First-principles data

With LDA, we obtain for Al$_2$Ga$_4$P$_3$As$_3$ [No. 8] a theoretical widest gap near the Fermi level of 1.076 eV and a theoretical gap between filled and empty levels of 1.076 eV. Calculations on neutral antisite Sn on the Ir sublattice (site 2 of 2) in Ir$_3$SnO$_8$ [No. 10] (24-atom cell, from the pure elements) with MACE-MPA-0 (machine-learned potential) yield a defect formation energy of -2.28 eV. Calculations on a sheet of BiOBr with PBEsol yield a theoretical widest gap near the Fermi level of 2.386 eV and a theoretical gap between filled and empty levels of 2.386 eV. Calculations on a sheet of BiSbSe3 [R3m] (3 layers) with r2SCAN+D4 yield a theoretical smallest direct gap of 0.414 eV. With PBE, we obtain for the neutral Zn vacancy in CdZnSe$_2$ [No. 160] (28-atom cell) (remark: doubtful: the moment doesn't fit the electron count, so bands are partly filled on this k-mesh) a net spin moment of the cell of 0.545 μB and a largest spin moment on one atom of 0.065 μB. Calculations on the (001) face of Nb$_3$Au$_2$ [No. 139] (22.7 Å film) with PBEsol yield a surface energy of 1.77 J/m². With MS2, we obtain for Ge$_4$Te$_3$S [No. 221] a volume of 24.3 Å³ per atom. With PBE, we obtain for the (11-20) face of NaAlSSe [No. 160] (9.0 Å film) an ionization potential of 4.79 eV. Calculations on the (001) face of rocksalt lanthanum monoantimonide (9.7 Å film) with PBE yield a surface energy of 0.50 J/m². With PBE, we obtain for a sheet of HfSSe [P3m1] (3 layers) (remark: doubtful) an ionization potential of 5.80 eV. Calculations on the (001) face of α-cristobalite silicon(IV) oxide [No. 92] (8.8 Å film) with PW91 yield an electron affinity of 4.45 eV. In experiments on SiO2 (amorphous), the electron affinity is 0.9 eV (300 K, approximate). Calculations on the neutral Mo vacancy (next to 1 S, 2 Se and 3 Te) in Mo$_4$S$_3$Se$_2$Te$_3$ [No. 8] (24-atom cell, from the pure elements) with PET-OMAD-S (machine-learned potential) (remark: doubtful: it includes the strain energy of another functional's geometry) yield a defect formation energy of 3.61 eV. Calculations on the (001) face of NiSeS [No. 14] (8.6 Å film) with PBEsol yield a mean distance to the nearest neighbour of 2.266 Å, a distance between the film's outermost nuclei of 7.420 Å and a shortest distance between two atoms of 2.119 Å. With PBE, we obtain for In$_3$GaSb$_4$ [No. 215] (remark: doubtful) a transverse speed of sound in a polycrystal of 1.662 km/s and an elastic Debye temperature of 169.9 K. With HSE06@PBE, we obtain for GeSnO$_4$ [No. 14] a theoretical band gap of 2.47 eV. Calculations on an atomically thin sheet of W$_2$MoS$_6$ [No. 8] (2 layers) with vdW-DF-cx (remark: doubtful) yield an electron affinity of 4.18 eV. Calculations on the (110) face of B3 aluminium arsenide (4.1 Å film) with PET-MAD-S 1.6+D3(BJ) (machine-learned potential) yield a surface energy of 0.81 J/m². Calculations on a neutral Si vacancy (site 2 of 4) in CoNi3Si8 [C2/m] (36-atom cell) with r2SCAN yield a density of states within about 0.4 eV of the Fermi level of 0.210 states/eV per atom. Calculations on a Mn dopant on a Rh site in dirhodium trisulfide (Rh$_2$S$_3$) [No. 167] (1 in 12) with PBE yield a net spin moment of the cell of 2 μB and a largest spin moment on one atom of 2.210 μB. Calculations on a (100) film of TaTiSi2 (about 7 Å thick (on the ordered crystal's own axes), with V for the outermost Ti) with PBE (remark: doubtful) yield a largest spin moment on one atom of 0.895 μB. Calculations on the (10-10) face of wurtzite zinc monoselenide (7.0 Å film) with PBE yield a mean distance to the nearest neighbour of 2.403 Å, a distance between the film's outermost nuclei of 5.109 Å and a shortest distance between two atoms of 2.359 Å. With PBEsol, we obtain for the (11-20) face of cadmium metaarsenate (CdAs$_2$O$_6$) [No. 162] (7.3 Å film) a surface energy of 1.16 J/m². Calculations on a neutral Zn-on-Ti antisite in Zn2TiO4 [P4122] (28-atom cell) with PBE (remark: doubtful: the moment doesn't fit the electron count, so bands are partly filled on this k-mesh) yield a theoretical widest gap near the Fermi level of 2.359 eV and a theoretical gap between filled and empty levels of 0.000 eV. In the lab, undoped Zn2TiO4 (cubic inverse spinel, Fd-3m) shows an optical gap of 3.56 eV (direct Tauc plot, phase assigned within multiphase powder, diffuse reflectance Tauc plot). Calculations on InAlAs$_2$ [No. 164] with r2SCAN+D4 yield a density of states within about 0.2 eV of the Fermi level of 0.323 states/eV per atom and a mean Fermi velocity of 6.134 10⁵ m/s. With PBE+D3(BJ), we obtain for a Te dopant on a Se site (site 5 of 7) in Nb$_2$Mo$_2$SSe$_7$ [No. 156] (1 in 21) a density of states within about 0.4 eV of the Fermi level of 0.395 states/eV per atom. With PBE+D3(BJ), we obtain for hexagonal gallium monosulfide an energy of formation of -0.73 eV per atom. Measurements on it find a formation enthalpy of -209.3 kJ/mol (298 K). With PBE, we obtain for the (11-20) face of ScNbC$_2$ [No. 166] (9.6 Å film) a work function of 3.45 eV. Calculations on the neutral As self-interstitial in 2H-indium monoarsenide (36-atom cell, As-rich) with SevenNet-l3i5 (machine-learned potential) yield a defect formation energy of 1.81 eV. Calculations on HfZr$_2$TiSi$_4$ [No. 6] with MACE-MPA-0 (machine-learned potential) yield a shear modulus (Hill average) of 101.7 GPa, a Young's modulus (Hill average) of 250.3 GPa and a Poisson's ratio (Hill average) of 0.231. With PBE, we obtain for the (10-10) surface of wurtzite InN [P63mc] (9.2 Å film) (remark: doubtful: it includes the strain energy of another functional's geometry) a surface energy of 1.23 J/m². With PBEsol, we obtain for the (110) surface of L10 CoPt [P4/mmm] (5.6 Å film) a density of states within about 0.2 eV of the Fermi level of 1.624 states/eV per atom, a spin polarisation near the Fermi level of -71.01 % and a largest spin moment on one atom of 2.121 μB. With PET-OMat-S (machine-learned potential), we obtain for Pb substituting for Ta (site 1 of 2) in Hf2Ta3NbC6 [P2/m] (1 in 6) a substitution energy of 7.59 eV.